Simulation summary

Calculations on scission of surface-bound IrH(PF3)3 into surface-bound IrH(PF3)2 and PF3 on Ir(111) with harmonic transition-state theory on r2SCAN+rVV10//rev-vdW-DF2 (remark: the same calculation in rev-vdW-DF2 missed its lab check on barriers; the saddle is mainly another motion than the bond's breaking) yield a log10(k_1/s⁻¹), forward step, T = 200 °C of 11.9, a log10(k_1/s⁻¹), forward step, T = 300 °C of 11.9, a log10(k_1/s⁻¹), forward step, T = 400 °C of 12.0 and a 300 °C reverse rate constant per site at unit coverages, log10(k/s⁻¹) of 6.1.
With r2SCAN+rVV10//rev-vdW-DF2, we obtain for the (101) surface of TiSi [Pnma] (outer planes as cut: Si/Si/TiSi/Ti at depths of 0.0/0.8/1.2/2.2 Å, axes: 6.5 × 3.6 × 5.0 Å) (remark: not checked against measurements) a surface energy σ (at mid-range chemical potentials) of 2.46 J/m2.